DFT results

At the DFT (LDA) level, Cd₂FeClBr₅ (space group P3m1) (-1.5% biaxial strain in the (0001) plane) shows a net magnetic moment μ of 0.4 μB per atom.
According to DFT (PBEsol), Fe₅Pt₃ (space group Im3̄m) has a net magnetic moment μ of 2.0 μB per atom.
According to hybrid DFT (HSE06), manganous chloride (space group C2/m) (+2.25% shear strain between [100] and [010]) has a net magnetic moment μ of 0.0 μB per atom.
At the SCAN level, MnFeNi₆ (space group P4/mmm) shows a net magnetic moment μ of 1.4 μB per atom.
According to DFT (r2SCAN), L10 PtMn has a net magnetic moment μ of 0.0 μB per atom.
At the DFT (PBEsol) level, CdMn2O3 (space group C2/m) (spins ferromagnetic) shows a net magnetic moment μ of 1.7 μB per atom.
According to DFT (PBEsol), CoAgCu₂ (space group P4/mmm) (at 5 GPa) has a net magnetic moment μ of 0.4 μB per atom.
At the PBE+U level, BaSrCr₄O₈ (space group Immm) shows a net magnetic moment μ of 0.0 μB per atom.
According to DFT (LDA), molybdenum(IV) oxide (space group Fm3̄m) has a net magnetic moment μ of 0.7 μB per atom.
According to DFT (PBE), Mo₂TiVO₈ (space group Pmmm) has a net magnetic moment μ of 0.3 μB per atom.
At the WC level, RuIr (space group Pm-3m) (on the lattice of RuTa) shows a net magnetic moment μ of 0.8 μB per atom.
At the DFT (PBE) level, Cr₂NbC₃ (space group P3̄m1) shows a net magnetic moment μ of 0.5 μB per atom.